First-principles data

According to r2SCAN meta-GGA, Ir_i diffusion in MoN (molybdenum mononitride) (Pnma, orthorhombic) (a > c > b) has a Bader charge of Ir (in the lowest state) of 0.16 e, a magnetic moment of Ir (in the lowest state) of 0 μB, a relaxation volume (in the lowest state) of 22.7 Å³, a shortest Ir-N distance (in the lowest state) of 1.91 Å and a shortest Ir-Mo distance (in the lowest state) of 2.45 Å. At the r2SCAN meta-GGA level, Ir replacing W at the peak of the γ-surface path for a 1/2[11-1] displacement on (112) in W (wolfram) (Im-3m, cubic) shows a Bader charge of Ir (on the site nearest the fault plane) of -1.30 e, a distance from Ir to its nearest atom (on the site nearest the fault plane) of 2.64 Å, a Bader charge of Ir (far from the fault) of -1.32 e, a distance from Ir to its nearest atom (far from the fault) of 2.768 Å and a relaxation volume (far from the fault) of -1.4 Å³. According to r2SCAN meta-GGA, one extra Ir atom in Ni3Si (trinickel silicide) (Pm-3m, cubic) (kick-out configuration on an Ni site) has a Bader charge of Ir of -0.86 e, a magnetic moment of Ir of 0.06 μB, a relaxation volume of 23.5 Å³, a shortest Ir-Si distance of 2.51 Å and a shortest Ir-Ni distance of 2.54 Å. At the r2SCAN meta-GGA level, vacancy-mediated Ir diffusion in HfN (hafnium(III) nitride) (Fm-3m, cubic) (substitutional on the N site, paired with V_N) shows a Bader charge of Ir (in the lowest state) of -2.23 e, a magnetic moment of Ir (in the lowest state) of 0 μB, a relaxation volume (in the lowest state) of 17.7 Å³ and a shortest Ir-Hf distance (in the lowest state) of 2.43 Å. At the r2SCAN meta-GGA level, Ir_i in amorphous Al2SiO5 (q = +1, average of the lowest-energy sites of the cells) (remark: a learned potential made the glass) shows a Bader charge of Ir of 0.32 e and a net spin moment of 0.0 μB. According to r2SCAN meta-GGA, an extra Ir atom in amorphous La2O3 (charge +3, mean over cells' lowest sites) (remark: a learned potential made the glass) has a Bader charge of Ir of 1.14 e and a net spin moment of 2 μB. At the r2SCAN meta-GGA level, cleavage through a sheet of Ir on Ti sites in the (100) plane of TiN (Fm-3m) (2.79 Ir per nm² or 1 per 4 primitive cells of the plane, neutral cell, cut between atomic planes 2.12 Å apart, with Ti and N outermost on both sides, with Ir in the crystal before cleaving) shows a Bader charge of Ir of 1.00 e, a shortest Ir-N distance of 2.133 Å and an expansion normal to the sheet of 0.04 Å. At the r²SCAN on r²SCAN+rVV10 geometries level, a surface Ir atom (bonded to 9 Ir, and to W of the adsorbate; 0.1 Å above the adsorbate-free surface's top heavy atom) beside intact adsorbed W(NtBu)2(NMe2)2 on clean (111) surface of iridium (0.63 nm⁻² coverage) shows a Bader charge of Ir (ground state) of -0.33 e and a Bader charge of Ir (with the core hole, counting its charge) of -0.46 e. According to r2SCAN meta-GGA, Ir_i in amorphous La2Hf2O7 (q = 0, mean over supercells) (remark: a learned potential made the glass) has a Bader charge of Ir (at the transition state of migration) of -0.03 e, a net spin moment (at the transition state of migration) of 1 μB, a distance from Ir to its nearest atom (at the transition state of migration) of 1.98 Å and a strain energy of the glass (at the transition state of migration) of 2.59 eV.